DFT results

Formula, Symmetry, Case, Method, Result, measured
tetragonal LiCuIn2Te4, "I-4, #82", -, "the study of doping limits (r²SCAN, against HSE06's band edges)", n-type doping limit below the conduction-band bottom 0.39 eV; p-type doping limit above the valence-band top 0.12 eV, -
tetragonal Ta5Sb4, "I4/m, #87", -, r²SCAN, formation energy -0.2 eV per atom, -
tetragonal Sr5Ti5O13, "P4/m, #83", -, r²SCAN, formation energy -3.2 eV per atom, -
MgSiSb2, I-42d, -, HSE, calculated least direct gap 1.45 eV; calculated band gap with spin-orbit coupling 1.30 eV, -
tetragonal Sc4GeS3, "I4/mmm, #139", -, r²SCAN+rVV10, elongation of the equilibrium shape 1.06; flatness of the equilibrium shape 1; mean surface energy of the equilibrium shape 0.876 J/m²; formation energy of a 5 nm particle -1.743 eV per atom; sphericity of the equilibrium shape 0.81, -
BaYIn2, P4/mmm, -, r²SCAN+rVV10, shear modulus 19 GPa; Young's modulus 50 GPa, -
thortveitite-type indium pyrosilicate, -, -, r²SCAN, bulk modulus 171 GPa, -
monoclinic Zr5O2N5, "C2/m, #12", neutral N vacancy defect, r²SCAN, change of the net moment by a vacancy 0.00 μB, -
Ta2AlC, P63/mmc, -, LDA, density 12.03 g/cm³; energy above competing phases -12 meV/atom; states at Fermi level 0.34 per eV per atom, density = 11.46 g/cm³
tetragonal Tm5Rh4Ge10, "P4/mbm, #127", slab: large, r²SCAN, adsorption energy of H by r2SCAN -0.95 eV, -
rock-salt ScC, Fm-3m, -, r²SCAN, density 3.70 g/cm³; cohesive energy 6.07 eV/atom; states at Fermi level 0.675 per eV per atom, density = 3.59 g/cm³
BaSr3Zr4O12, P4/mmm, -, r²SCAN, net magnetic moment 0.0 μB per atom, -